When the Y_Al-C_Al associate in corundum (Al2O3) (charge 0, spin 1/2, about C1 symmetry, nucleus: Al with 6 O at 1.78 to 2.18 Å, 3.16 Å from the atom with the most spin, mean of 2 alike) is calculated with HSE06 (remark: the isotropic part lacks core polarization), the principal ²⁷Al hyperfine value (smallest in size) is 13.3 MHz, the principal ²⁷Al hyperfine value (middle in size) is 13.5 MHz and the principal ²⁷Al hyperfine value (largest in size) is 17.5 MHz.

When boundary diffusion of B in hcp Ru along the (10-11)[1-210] symmetric tilt boundary is calculated with r²SCAN (remark: this method missed its lab check), the segregation energy from its most stable site in bulk Ru (negative if bound) is -0.52 eV.

When the Nb_Hf-Ba_Hf associate in monoclinic HfO2 (defect charge 0, electron spin 1/2, point symmetry ~C1) is calculated with DD-PBE0 on HSE06 geometries (remark: this charge is never the stable one), the net spin on all the Ba atoms is 0.02 electrons, the net spin on all the Hf atoms is -0.03 electrons, the net spin on all the Nb atoms is 0.00 electrons and the net spin on all the O atoms is 1.00 electrons.

We ran optB86b-vdW on r2SCAN geometries on Pd dissolved in hexagonal Re (P63/mmc, No. 194) (remark: the same calculation in r2SCAN missed its lab check on differences between solutes) and found that its equilibrium activation energy of diffusion by vacancies, from its most stable site is 5.06 eV.

We ran G0W0@ωB97X-D3(BJ)//ωB97X-D3(BJ) on gaseous NbCl4(OtBu) (name: (tert-butoxo)tetrachloroniobium) (remark: not checked against measurements) and found that its binding energy of occupied level 13 (counted from the highest, with levels of like energy grouped) is 13.9 eV, its binding energy of occupied level 14 (counted from the highest, with levels of like energy grouped) is 14.5 eV, its binding energy of occupied level 15 (counted from the highest, with levels of like energy grouped) is 15.1 eV, its binding energy of occupied level 16 (counted from the highest, with levels of like energy grouped) is 16.5 eV, its binding energy of occupied level 17 (counted from the highest, with levels of like energy grouped) is 17.2 eV and its binding energy of occupied level 18 (counted from the highest, with levels of like energy grouped) is 19.7 eV.

We ran LAK on r2SCAN geometries on an In atom (with a share of the trapped electrons; neighbours O at 2.11, 2.13 and 2.18 Å; nearest metal Ga at 2.75 Å; 1.49 Å from the defect) at an O vacancy (charge 0; the missing O was bonded to 1 In and 2 Ga; nearest metals In at 1.5 Å, Ga at 1.8 Å, Ga at 2.5 Å, Ga at 3.0 Å and Ga at 3.6 Å) in amorphous In-Ga mixed oxide with a molar In-to-Ga ratio of 1:1 (remark: such values missed their lab check, which had only other elements; a learned potential made the glass) and found that its quadrupole coupling C_Q of ¹¹⁵In is 153 MHz and its field-gradient asymmetry η is 0.76.

We ran r²SCAN on an Os_Mg center in cubic magnesium oxide (MgO) (Fm-3m, No. 225) (total spin moment of 1 μB in the +1 charge state and 0 μB in the 0 charge state) (remark: such values missed their lab check) and found that its emission width at 0 K (electron capture at charge +1) is 0.72 eV.

When an individual sodium atom adsorbed on Si(111) whose outermost atoms are each terminated by one chlorine atom is calculated with rev-vdW-DF2 (remark: the same calculation in r2SCAN+rVV10 missed its lab check on barriers), the hopping diffusion barrier in the easiest direction is 0.149 eV.